Simulation summary

| Formula | Symmetry | Case | Theory | Remark | Result |
|---|---|---|---|---|---|
| monoclinic ZnGa2SeS3 | Cm | - | r2SCAN | - | unit-cell edge length a 7.397 Å; lattice parameter b 7.482 Å; c-axis length 6.555 Å; density 4.172 g/cm³; nearest-neighbor distance averaged over all atoms 2.317 Å; ∠(a, c) of the conventional cell 123.5 degrees |
| tetragonal SrCaO2 | P4/mmm | at p = 2 GPa | PBEsol | - | lowest zone-centre optic mode frequency (negative when imaginary) 150.8 1/cm; average lattice thermal conductivity at 300 K 8.291 W/m·K; 300 K lattice thermal conductivity (LTC) transverse to the c axis 8.540 W/m·K; c-axis lattice thermal conductivity at 300 K 7.792 W/m·K; directionally averaged lattice thermal conductivity at 300 K without isotope scattering 8.344 W/m·K |
| monoclinic Cu2In2S3Te | C2 | under +2.4% shear between [100] and [010] | r2SCAN | - | lowest zone-centre optic mode frequency (negative when imaginary) 65.08 1/cm |
| tetragonal Ta2Mn | I4/mmm | - | mBEEF | - | cell volume per atom 15 Å³/atom |
| monoclinic YLu3Sb2S2 | Cm | - | PBEsol | - | calculated E_gap 0.0 eV |
| monoclinic BiSb3STe5 | Pm | uniaxial ε_[001] = +2.4%, ε⊥ = 0 | r²SCAN+D3(BJ) | - | strain energy Es 1.675 meV/atom; uniaxial stress (tension positive) 0.649 GPa |
| MoAgNi2 | Pmm2 | on the lattice of MoRuNi2 | mTASK | - | average DOS within approximately ±0.2 eV of the Fermi level 1.065 states/eV per atom; average electron speed at the Fermi level 2.495 10⁵ m/s |
| trigonal Mg2PbHgTe4 | P3m1 | - | HSE06 | - | cell volume per atom 37 Å³/atom |
| CdSiN2 | I-42d | - | r²SCAN+D4 | - | calculated E_gap 2.2 eV |
| WPtCu | P4/nmm | -2% biaxial strain in the (110) plane | MACE-MPA-0 (machine-learned potential) | - | strain energy Es 9.158 meV/atom; ⟨σ∥⟩ (tension positive) -5.101 GPa |
| trigonal Ca3Al3Si2TaO14 | P321 | - | BEEF-vdW | doubtful | electron effective mass 2.04 m₀ |
| rhombohedral Bi2S2Se | R-3m | +1.6% uniaxial deformation along [1-100] | r²SCAN+D3(BJ) | - | lowest zone-centre optic mode frequency (negative when imaginary) 41.46 1/cm |